We ran r2SCAN on Bi₂Mg₂Sr [No. 2] and found that its calculated largest spacing between adjacent energy levels near the Fermi level is 0.466 eV and its calculated HOMO-LUMO gap is 0.466 eV.